At the SevenNet-0 (machine-learned potential) level, Bi2CaSO3 (Cm, monoclinic) (remark: doubtful: the cell and its end members may not have kept one structure) shows a CaBi2O4–CaBi2S4 mixing energy (C2/m endmembers as reference) of 48.15 meV per atom.